Simulation summary

r2SCAN+rVV10 predicts that ZrO$_2$ in the tetragonal P42/nmc structure with Ba replacing 6.25% of the cations, charge-balanced by vacancies on 3.12% of the O sites (epitaxial constraint: polar phase (111), biaxial strain +2%, orientation of lowest energy for this phase, 1 SQS, Zr$_{30}$Ba$_2$O$_{62}$) (remark: the tetragonal cell is distorted, and is tetragonal only on average) has a density (ρ) of 5.938 g/cc and an effective frequency of the polar lattice vibrations of 195 cm-1.

rev-vdW-DF2 predicts that solid Zr(C9H13)(C5H5)Cl2 (C9H13 has SMILES CCCCc1ccc[cH-]1) (molecular crystal, space group Pna21, 4 formula units per primitive cell) has a D$_{calc}$ of 1.602 g/cc, a shortest unit-cell edge of 6.576 Å, a second-shortest cell length of 10.425 Å and a largest lattice constant of 21.068 Å.

r2SCAN+rVV10 gives polar orthorhombic (Pca21) Hf$_{0.5}$Zr$_{0.5}$O$_2$ with Ta on 6.25% of the cation sites and N on 3.12% of the anion sites (stress-free, Hf$_{15}$Zr$_{15}$Ta$_2$O$_{62}$N$_2$ SQS supercell, one configuration) a density (ρ) of 8.437 g/cc and an effective frequency of the polar lattice vibrations of 311 cm-1.

rev-vdW-DF2 predicts that solid-state NbOCl$_3$ (chain structure, P-421m, Z = 4 (primitive cell)) has a D$_{calc}$ of 3.092 g/cc, a lattice constant a of 10.893 Å and a lattice constant c of 3.897 Å.

r2SCAN+rVV10 gives wurtzite AlN doped with 41.7% Lu on the cation sites (stress-free, Al$_{28}$Lu$_{20}$N$_{48}$ SQS supercell, one configuration) a density (ρ) of 6.759 g/cc, an effective polar optical phonon frequency in the plane normal to c of 560 cm-1 and an effective frequency of polar phonons polarised along c of 467 cm-1.

r2SCAN+rVV10 predicts that wurtzite Al$_{0.75}$Sc$_{0.25}$N doped with 8.33% Y on the cation sites ((0001) film, biaxial strain ε = -3%, one quasi-random cation arrangement in an Al$_{32}$Sc$_{12}$Y$_4$N$_{48}$ cell) has a density (ρ) of 3.685 g/cc, an effective polar optical phonon frequency in the plane normal to c of 616 cm-1 and an effective frequency of polar phonons polarised along c of 528 cm-1.

DFT (PBEsol) predicts that randomly placed Si atoms on W sites in WSi2 in I4/mmm (3.2 per 100 lattice sites, or 10% of the W sites) has a D$_{calc}$ of 9.25 g/cc and a volume change relative to the perfect crystal with the same number of lattice sites (uncertainty at least 0.5 percentage points) of 0.9 %.

r2SCAN+rVV10 gives vacancy-compensated Sr-doped HfO$_2$ (monoclinic, P21/c) with 6.25% Sr on cation sites and 3.12% vacancies on O sites (stress-free, Hf$_{30}$Sr$_2$O$_{62}$ SQS supercell, one configuration) a density (ρ) of 9.691 g/cc and an effective frequency of the polar lattice vibrations of 330 cm-1.

r2SCAN+rVV10 gives vacancy-compensated Ba-doped HfO$_2$ (monoclinic, P21/c) with 3.12% Ba on cation sites and 1.56% vacancies on O sites (epitaxial constraint: polar phase (001), biaxial strain -2%, orientation of lowest energy for this phase, 1 SQS, Hf$_{31}$BaO$_{63}$) a density (ρ) of 10.353 g/cc and an effective frequency of the polar lattice vibrations of 356 cm-1.

r2SCAN+rVV10 gives P42/nmc tetragonal Hf$_{0.5}$Zr$_{0.5}$O$_2$ containing 3.12% silicon on the metal sites (stress-free, Zr$_{16}$Hf$_{15}$SiO$_{64}$ SQS supercell, one configuration) a density (ρ) of 8.123 g/cc and an effective frequency of the polar lattice vibrations of 194 cm-1.

r2SCAN+rVV10 gives Ce-substituted Pca2₁ Hf$_{0.5}$Zr$_{0.5}$O$_2$, 6.25% of cation sites ((001) film, biaxial strain ε = -1%, one quasi-random cation arrangement in a Hf$_{15}$Zr$_{15}$Ce$_2$O$_{64}$ cell) a density (ρ) of 8.278 g/cc and an effective frequency of the polar lattice vibrations of 310 cm-1.

r2SCAN+rVV10 gives vacancy-compensated Ga-doped Hf$_{0.5}$Zr$_{0.5}$O$_2$ (monoclinic, P21/c) with 18.8% Ga on cation sites and 4.69% vacancies on O sites (stress-free, Hf$_{13}$Zr$_{13}$Ga$_6$O$_{61}$ SQS supercell, one configuration) a density (ρ) of 7.485 g/cc.

r2SCAN+rVV10 predicts that ZrO$_2$ in the tetragonal P42/nmc phase with 12.5% yttrium and 12.5% tantalum substitution on the cation sublattice (stress-free, Zr$_{24}$Y$_4$Ta$_4$O$_{64}$ SQS supercell, one configuration) has a density (ρ) of 6.558 g/cc and an effective frequency of the polar lattice vibrations of 243 cm-1.

r2SCAN+rVV10 gives wurtzite ZnO with 16.7% Na and 16.7% Ga on the cation sublattice (stress-free, Zn$_{32}$Na$_8$Ga$_8$O$_{48}$ SQS supercell, one configuration) a density (ρ) of 5.142 g/cc, an effective polar optical phonon frequency in the plane normal to c of 367 cm-1 and an effective frequency of polar phonons polarised along c of 364 cm-1.

r2SCAN+rVV10 gives the monoclinic P21/c phase of ZrO$_2$ with 6.25% substitutional Mo on the cation sublattice, compensated by vacancies on 3.12% of the same sublattice (stress-free, Zr$_{29}$Mo$_2$O$_{64}$ SQS supercell, one configuration) a density (ρ) of 5.780 g/cc and an effective frequency of the polar lattice vibrations of 343 cm-1.

r2SCAN+rVV10 predicts that P42/nmc-phase Hf$_{0.5}$Zr$_{0.5}$O$_2$ with 3.12% Gd and 3.12% Ga cation substitution, compensated by vacancies on 1.56% of the O sites (stress-free, Hf$_{15}$Zr$_{15}$GdGaO$_{63}$ SQS supercell, one configuration) (remark: the tetragonal cell is distorted, and is tetragonal only on average) has a density (ρ) of 8.194 g/cc and an effective frequency of the polar lattice vibrations of 199 cm-1.

rev-vdW-DF2 predicts that solid Hf(C13H21)(Me)3 (C13H21 has SMILES CC(C)(C)c1cc[c-](C(C)(C)C)c1) (molecular solid, P21/c, 4 f.u. per primitive cell) has a D$_{calc}$ of 1.606 g/cc and a lattice parameter (unique axis) of 9.431 Å.

r2SCAN+rVV10 gives tetragonal (P42/nmc) Hf0.5Zr0.5O2 (clamped to the polar phase's (011) plane at -2% biaxial strain, in its own lowest orientation, one quasi-random Hf16Zr16O64 cell) a density (ρ) of 8.459 g/cc.

r2SCAN+rVV10 predicts that o-HfO$_2$ (Pca2₁, polar) ((001)-oriented film, +1% biaxial strain) has a density (ρ) of 10.413 g/cc and an effective frequency of the polar lattice vibrations of 300 cm-1.

r2SCAN+rVV10 gives polar orthorhombic (Pca21) ZrO2 with Pr on 6.25% of the cation sites and compensating vacancies on 1.56% of the O sites (stress-free, one quasi-random Zr30Pr2O63 cell) a density (ρ) of 6.058 g/cc and an effective frequency of the polar lattice vibrations of 293 cm-1.

rev-vdW-DF2 gives solid In(hfac)3 (molecular solid, space group: P21/c, formula units per primitive cell: 4, packing: hypothetical, from the Cr analog) a D$_{calc}$ of 2.200 g/cc and a lattice parameter (unique axis) of 12.977 Å.

DFT (PBEsol) gives random vacancies on the N sublattice of zirconium nitride in No. 225 (5.8 defects per 100 lattice sites, i.e. 12% of the N sublattice) a D$_{calc}$ of 7.27 g/cc and a volume change relative to the perfect crystal with the same number of lattice sites (uncertainty at least 0.5 percentage points) of 0.2 %.

DFT (PBEsol) gives disorder due to antisite defects in Al$_2$Y in No. 227 (long-range order parameter S = 0.76, with 1 fully ordered and 0 fully disordered) a D$_{calc}$ of 3.86 g/cc and a volume change relative to the perfect crystal with the same number of lattice sites (uncertainty at least 0.5 percentage points) of 3.1 %.

r2SCAN+rVV10 gives Hf$_{0.5}$Zr$_{0.5}$O$_2$ in the tetragonal P42/nmc structure with Mg replacing 6.25% of the cations, charge-balanced by vacancies on 3.12% of the O sites (epitaxial constraint: polar phase (111), biaxial strain +2%, orientation of lowest energy for this phase, 1 SQS, Hf$_{15}$Zr$_{15}$Mg$_2$O$_{62}$) (remark: the tetragonal cell is distorted, and is tetragonal only on average) a density (ρ) of 7.856 g/cc and an effective frequency of the polar lattice vibrations of 264 cm-1.

DFT (r2SCAN) gives amorphous Al60Ti40 (remark: not checked against measurements; a learned potential made the glass) a density of 3.57 g/cm³ and a rough bulk modulus of 110 GPa.

r2SCAN+rVV10 predicts that Hf$_{0.5}$Zr$_{0.5}$O$_2$ in the tetragonal P42/nmc structure with La replacing 6.25% of the cations, charge-balanced by vacancies on 1.56% of the O sites (epitaxial constraint: polar phase (001), biaxial strain -2%, orientation of lowest energy for this phase, 1 SQS, Hf$_{15}$Zr$_{15}$La$_2$O$_{63}$) has a density (ρ) of 8.352 g/cc and an effective frequency of the polar lattice vibrations of 203 cm-1.

DFT (PBEsol) gives randomly placed Rh atoms on Al sites in RhAl in Pm-3m (6.1 per 100 lattice sites, or 12% of the Al sites) a D$_{calc}$ of 8.71 g/cc and a volume change relative to the perfect crystal with the same number of lattice sites (uncertainty at least 0.5 percentage points) of 1.2 %.

r2SCAN+rVV10 predicts that wurtzite Ga0.75Sc0.25N with Al on 50% of the cation sites (stress-free, one quasi-random Al24Sc12Ga12N48 cell) has a density (ρ) of 4.063 g/cc, an effective polar optical phonon frequency in the plane normal to c of 597 cm-1 and an effective frequency of polar phonons polarised along c of 503 cm-1.

r2SCAN+rVV10 gives polar orthorhombic (Pca21) ZrO2 with Y on 6.25% of the cation sites and F on 3.12% of the anion sites (stress-free, one quasi-random Zr30Y2O62F2 cell) a density (ρ) of 5.971 g/cc and an effective frequency of the polar lattice vibrations of 303 cm-1.

r2SCAN+rVV10 gives monoclinic (P21/c) HfO$_2$ where Sc occupies 3.12% of the cation sites and H occupies 1.56% of the anion sites (stress-free, Hf$_{31}$ScO$_{63}$H SQS supercell, one configuration) a density (ρ) of 9.987 g/cc and an effective frequency of the polar lattice vibrations of 352 cm-1.

r2SCAN+rVV10 gives polar orthorhombic (Pca21) ZrO2 with Al on 12.5% of the cation sites and Ta on 12.5% of the cation sites (stress-free, one quasi-random Zr24Al4Ta4O64 cell) a density (ρ) of 6.313 g/cc and an effective frequency of the polar lattice vibrations of 293 cm-1.

r2SCAN+rVV10 predicts that monoclinic (P21/c) HfO2 with Gd on 6.25% of the cation sites and compensating vacancies on 1.56% of the O sites (clamped to the polar phase's (111) plane at -1% biaxial strain, in its own lowest orientation, one quasi-random Hf30Gd2O63 cell) (remark: the monoclinic phase is strongly distorted) has a density (ρ) of 9.968 g/cc and an effective frequency of the polar lattice vibrations of 282 cm-1.